| crystal | symmetry | functional | G_Hill [GPa] | Hill Young's modulus EH [GPa] | elastic constant C11 [GPa] | elastic constant C12 [GPa] | elastic constant C13 [GPa] | elastic constant C33 [GPa] |
|---|---|---|---|---|---|---|---|---|
| Al2CuIr | P4/mmm, #123 | PET-OMat-S (machine-learned potential) | 64.23 | 169.9 | 237.2 | 110.5 | 142.8 | 174.6 |